First-principles data

TaNiIr (space group Cmcm) by r²SCAN -> interband part of Im ε(ω) at a photon energy of 3 eV 19, interband part of Im ε(ω) at a photon energy of 5 eV 13
Mo1 Ni6 Sc1 (space group Pmm2) by r²SCAN -> average Bader volume of Sc 9.3 Å^3, average Bader volume of Mo 13.4 Å^3, average Bader volume of Ni 12.2 Å^3
Ag2Ge3Te4 (space group C2/m) by r2SCAN+rVV10 -> G-modulus 22.8 GPa, tensile modulus 56.3 GPa, Poisson's coefficient ν 0.24, density 6.58 g/cm^3, bulk modulus of elasticity 30.7 GPa, universal anisotropic index 3.3
Rb2 Sn1 Te6 U2 (space group C2/m) by r2SCAN+rVV10 shifted to the HSE06 gap -> refractive index n_a at 589 nm 0.63, refractive index at 589 nm for light polarized along b 2.20, RI (λ = 589 nm, ⊥ ab plane) 2.50